{"compound": "Ir", "space_group": "Fm3̄m, #225", "system": "O atoms dispersed at random in the lattice interstices, 5.8 defects per 100 lattice sites, static lattice, directionally averaged", "method": "LDA + Kubo-Greenwood on PBEsol geometries", "remark": "not checked against measurements", "residual resistivity [μΩ cm]": 28.3, "residual resistivity per defect concentration [μΩ cm per % of sites]": 4.9}
{"compound": "ZrSi₂", "space_group": "Cmcm, #63", "system": "vacancies created by randomly removing Si atoms, concentration 4% on the silicon sublattice, 2.9 per 100 sites overall, frozen ions, orientationally averaged", "method": "r²SCAN + Kubo-Greenwood on PBEsol geometries", "remark": "not checked against measurements", "residual resistivity [μΩ cm]": 146, "residual resistivity per defect concentration [μΩ cm per % of sites]": 50}
{"compound": "TiSi₂", "space_group": "Fddd, #70", "system": "vacancies created by randomly removing Ti atoms, concentration 9% on the titanium sublattice, 2.9 per 100 sites overall, frozen ions, orientationally averaged", "method": "r²SCAN + Kubo-Greenwood on PBEsol geometries", "remark": "not checked against measurements", "residual resistivity [μΩ cm]": 75.7, "residual resistivity per defect concentration [μΩ cm per % of sites]": 26}
{"compound": "amorphous Pd2Si", "system": "melt-quenched, atoms at rest", "method": "r²SCAN + Kubo-Greenwood on PBEsol geometries", "remark": "this method missed its lab check on glasses; a learned potential made the glass", "residual resistivity [μΩ cm]": 155}
{"compound": "amorphous Ir35Al65", "system": "melt-quenched, atoms at rest", "method": "LDA + Kubo-Greenwood on PBEsol geometries", "remark": "the same calculation in r2SCAN missed its lab check on glasses; a learned potential made the glass", "residual resistivity [μΩ cm]": 223}
{"compound": "NiSi", "space_group": "Pnma, #62", "system": "Ge randomly substituted for Si, concentration 6% on the silicon sublattice, 3.1 per 100 sites overall, frozen ions, orientationally averaged", "method": "LDA + Kubo-Greenwood on PBEsol geometries", "remark": "not checked against measurements; the extrapolation to zero broadening is over 20% unsure; unreliable and perhaps mostly an artifact, as the method gives even the perfect crystal a sizable resistivity", "residual resistivity [μΩ cm]": 2.2, "residual resistivity per defect concentration [μΩ cm per % of sites]": 0.70}
{"compound": "TaC", "space_group": "Fm3̄m, #225", "system": "O randomly substituted for C, concentration 24% on the carbon sublattice, 12.0 per 100 sites overall, frozen ions, orientationally averaged", "method": "r²SCAN + Kubo-Greenwood on PBEsol geometries", "remark": "not checked against measurements", "residual resistivity [μΩ cm]": 83.9, "residual resistivity per defect concentration [μΩ cm per % of sites]": 7.0}
{"compound": "NiAl", "space_group": "Pm3̄m, #221", "system": "C atoms dispersed at random in the lattice interstices, concentration of 11.8 per 100 lattice sites, initially placed at the site identified by a DFT search, no lattice vibrations, isotropic average", "method": "PBEsol + Kubo-Greenwood", "remark": "not checked against measurements; the interstitials may not be on their most stable site; another site could change it twofold or more; many interstitials left their starting site; the lattice partly rebuilt itself on relaxing; a cell changed shape, which a film might not allow; not fully relaxed", "residual resistivity [μΩ cm]": 135, "residual resistivity per defect concentration [μΩ cm per % of sites]": 11}